DFT results

surface-hydroxylated anatase TiO2(001) (4.7 OH_t/nm²), surface Ti atom (bonded to 4 O, and to S of the adsorbate; 1.5 Å below the adsorbate-free surface's top heavy atom) beside the adsorbed product of the step OH* + H2S → SH* + H2O, surface coverage 0.78 nm⁻²; HSE06 ΔSCF on r2SCAN+rVV10 geometries (remark: its lab check passed, but had no case like this; the real surface's full reconstruction is left out; the product may have lower forms; less sure for a transition metal in a compound); Ti 2p3/2 core-level shift with respect to the substrate line: -0.68 eV
clean Cu(100), Cl atom (bonded to 4 Cu of the surface) of the adsorbed product of the step WCl5 → WCl4* + Cl*, surface coverage 0.99 nm⁻²; r2SCAN ΔSCF on r2SCAN+rVV10 geometries (remark: its lab check passed, but had no case like this; may be in another magnetic state; the product may have lower forms); binding energy of the Cl 2p3/2 photoemission line (zero at the Fermi level, calibrated using one measured line): 198.30 eV
amorphous In-Zn oxide (In:Zn = 1:2), O atom (bonded to 2 In and 2 Zn; 3.19 Å from the defect) at interstitial H (charge -1; as a hydroxyl; nearest metals Zn at 2.4 Å, In at 2.5 Å, Zn at 2.6 Å, In at 2.7 Å and Zn at 2.7 Å); r2SCAN (remark: not checked against measurements; a learned potential made the glass; it may ionize in a larger cell; metals trap two of the electrons, and in HSE06 such forms are almost never as stable as charge +1; without the cell's charged background, about 0.2 eV higher per unit of positive charge; with the core hole its sign may differ); initial-state chemical shift of the O 1s binding energy from its mean in the defect-free film: -0.59 eV; initial-state contribution to the O 1s binding energy shift, referenced to the same atom with no defect present: -0.52 eV
monoclinic hafnium dioxide in P21/c, No. 14, nearest-neighbor Ti_{Hf}–Li_{i} pair, charge -1, spin 1, about C1 symmetry, nucleus: O with 3 Hf at 2.09 to 2.18 Å and 1 Ti at 2.19 Å, 2.19 Å from the atom with the most spin; HSE06; ¹⁷O hyperfine coupling (Axx + Ayy + Azz)/3: 2.40 MHz; ¹⁷O anisotropic HFCC A_aniso (A∥ = A_iso + 2A_aniso): 0.76 MHz; spin-up minus spin-down electron count in the atom's Voronoi cell: 0.036 electrons; site-projected net spin of s character (PAW sphere): -0.001 electrons; Np↑ − Np↓ in the atom's PAW sphere: 0.001 electrons
amorphous ZrO2 film on amorphous Al2O3, O atom (bonded to 3 Zr at 2.04 to 2.09 Å; 2.3 Å from the defect's centre; 4.2 Å into the amorphous ZrO2 from the interface) at interstitial H (charge -1; 2.0 Å into the amorphous ZrO2 from the interface) in a stack; r2SCAN ΔSCF on HSE06 geometries (remark: atoms' shifts narrowly missed their lab check; one small model of the interface); O 1s CLS vs. mean BE inside defect-free a-ZrO2: -0.53 eV
BP in F-43m, Tl on B's site at the coherent twin boundary on (111), a rotation twin, charge 0; HSE06 on r2SCAN geometries (VASP) (remark: not checked against measurements); E_seg at the site nearest the fault plane, negative for binding: -0.224 eV
B4 zinc(II) oxide, nearest-neighbor Cu_{Zn}–Li_{Zn} pair, q = -1, S = 1/2, approximate Cs symmetry; r2SCAN on HSE06 geometries; total spin population on the Cu atoms: 0.69 electrons; total spin population on the Li atoms: 0.00 electrons; total spin population on the O atoms: 0.29 electrons; total spin population on the Zn atoms: 0.02 electrons
amorphous indium gallium zinc oxide with an atomic ratio of In:Ga:Zn = 10:1:1, O atom (bonded to 2 In, 1 Ga and 1 Zn; 3.15 Å from the defect) at interstitial H (charge +1; as a hydroxyl; nearest metals Zn at 2.5 Å, In at 2.8 Å, In at 2.9 Å, In at 2.9 Å and In at 3.0 Å); r2SCAN (remark: not checked against measurements; a learned potential made the glass; without the cell's charged background, about 0.2 eV higher per unit of positive charge; with the core hole its sign may differ); initial-state chemical shift of the O 1s binding energy from its mean in the defect-free film: 0.95 eV; initial-state contribution to the O 1s binding energy shift, referenced to the same atom with no defect present: -0.04 eV
amorphous Al2O3 (bare surface), one impact of a neutral 15 eV Ar atom, normal incidence, impact line 0.79 Å from an O atom 0.6 Å below the top and 0.88 Å from an Al atom 1.2 Å below the top, slab at 0 K, at peak force on the projectile; r2SCAN molecular dynamics (remark: one trajectory, not a mean; a learned potential made the glass); force acting on the projectile: 17.0 eV/Å; projectile–nearest Al distance: 1.76 Å; depth of the incident particle beneath the highest host atom (negative when above): -0.31 Å
aqueous-phase oxidation by the ClO⁻ anion of the Si–H bond in SiGe modeled as a SiH2(GeH3)–H cluster, 3 extra explicit H2O, [etchant] = 1 M, multistep oxidation pathway; ωB97M-V/C-PCM//B3LYP-D4 (remark: this method missed its lab check; the change with temperature is unreliable; only the oxidant's O transfer was searched, and its Cl transfer may be much faster); common logarithm of the transition-state theory (TST) rate per bond per second in 1 molar etchant at 80 °C: -1.5
NiAl (nickel monoaluminide) in Pm-3m, No. 221, Be_{Ni} center; RPBE on r2SCAN geometries (remark: not checked against measurements); solution energy of Be relative to bulk Be and bulk Ni: 1.34 eV
diffusion of the N vacancy in bulk rock-salt TiN; RPBE (remark: not checked against measurements); migration barrier Em: 3.33 eV